Computed values

ferroelectric orthorhombic HfO<sub>2</sub>, N<sub>O</sub>, O sublattice position coordinated by 4 Hf atoms, mean separation 2.18 Å, total spin magnetization 0 μB (charge state +7), 1 μB (charge state +6) / DFT (r2SCAN) (remark: it has rearranged away from the named sites; one charge is never the lowest (negative U); an unsure charge correction; a lower structure may be missing; from an extrapolated curve; such values missed their lab check) / structural relaxation energy of the q = +7 state from the atomic positions of the q = +6 state: 2.07 eV / structural relaxation energy of the q = +6 state from the atomic positions of the q = +7 state: 4.34 eV
α-Al<sub>2</sub>O<sub>3</sub> (#167), La<sub>Al</sub>-v<sub>O</sub> complex, overall spin moment 1 μB when the defect charge is -1, 0 μB when it is -2 / DFT (r2SCAN) (remark: the spin is unsure; a lower electronic state was found; one charge would lose its carrier to a band; such values missed their lab check) / structural relaxation energy of the q = -1 state from the atomic positions of the q = -2 state: 1.14 eV / S<sub>HR</sub> in charge state -1, from the geometry of charge state -2: 18 / effective vibrational energy ħΩ of the charge -1 state along the -1/-2 configuration coordinate: 50 meV / structural relaxation energy of the q = -2 state from the atomic positions of the q = -1 state: 1.05 eV / S<sub>HR</sub> in charge state -2, from the geometry of charge state -1: 17 / effective vibrational energy ħΩ of the charge -2 state along the -1/-2 configuration coordinate: 47 meV